tetragonal Al₈Cu₄Eu (I4/mmm, #139); r2SCAN; nearest neighbours (Cu–Cu): 2.55 Å; nearest neighbours (Cu–Al): 2.56 Å; nearest neighbours (Al–Al): 2.67 Å; nearest neighbours (Eu–Al): 3.06 Å
ScZr2AuN (P4/mmm); r2SCAN; nearest neighbours (Sc–N): 2.19 Å; nearest neighbours (Zr–N): 2.22 Å; nearest neighbours (Zr–Au): 3.12 Å
hexagonal Mn₇P₄ (P6̄m2, #187); r2SCAN; nearest neighbours (Mn–P): 2.28 Å
rhombohedral Cu₃FeNa₄O₈ (R3̄m, #166); r²SCAN+U; nearest neighbours (Cu–O): 2.02 Å; nearest neighbours (Fe–O): 2.04 Å; nearest neighbours (Na–O): 2.32 Å
rhombohedral As₃La₈SeTe₄ (R3̄m, #166); r²SCAN+rVV10; nearest neighbours (La–As): 3.03 Å; nearest neighbours (La–Se): 3.07 Å; nearest neighbours (La–Te): 3.25 Å
monoclinic CCoNa₃O₇P (P2₁, #4); r²SCAN+U; nearest neighbours (C–O): 1.28 Å; nearest neighbours (P–O): 1.53 Å; nearest neighbours (Co–O): 2.03 Å; nearest neighbours (Na–O): 2.28 Å
orthorhombic O₈W₃ (Pbam, #55); r²SCAN+U; nearest neighbours (W–O): 1.80 Å
rhombohedral Cl₆HgNpTl₂ (R3, #146); r²SCAN+rVV10; nearest neighbours (Np–Cl): 2.61 Å; nearest neighbours (Tl–Cl): 3.11 Å; nearest neighbours (Tl–Hg): 3.43 Å
Sc4HfRu5 (P4/mmm); r2SCAN; nearest neighbours (Sc–Ru): 2.75 Å; nearest neighbours (Hf–Ru): 2.76 Å
orthorhombic AsNPu (Cmcm, #63); r2SCAN; nearest neighbours (Pu–N): 2.26 Å; nearest neighbours (As–As): 2.49 Å
tetragonal NbTaTi₂ (P4/mmm, #123); r2SCAN; nearest neighbours (Ti–Nb): 2.84 Å; nearest neighbours (Ti–Ta): 2.85 Å
tetragonal HfPdZr (I4mm, #107); r2SCAN; nearest neighbours (Hf–Pd): 2.84 Å; nearest neighbours (Zr–Pd): 2.94 Å